First-principles data

## clean 2×1-reconstructed Si(001) surface, band of the Ge-Si stretch of SiH3 bonded to Ge (mixed with the motion of the slab's own bonds; one mode per cell) at the reacting site after the step SiH4(g) → SiH3* + H* (at neighbouring atoms of two dimers in one row (bare Si and bare Ge)), cell covering 2.4 square nanometres
rev-vdW-DF2 results
remark: not checked against measurements; the product may have lower forms
per-cell infrared absorption intensity for light polarized normal to the surface: 0.0 km/mol

## α-cristobalite SiO2(101) with a single-silanol density of 4.9 nm⁻², band of the symmetric C-H stretch of CH3 bonded to O (2 modes per cell) at the reacting site after the step O-H* + SiPh(OMe)3 → O-SiPh(OMe)2* + MeOH, cell covering 1.6 square nanometres
DFT-PBEsol results
remark: not checked against measurements; the product may have lower forms
per-cell infrared absorption intensity for light polarized normal to the surface: 49 km/mol